{"formula": "Mn6Ni5O23Rb6", "sg": "P1, triclinic", "xc": "r²SCAN+U", "mean atomic volume [Å3/atom]": 13.4}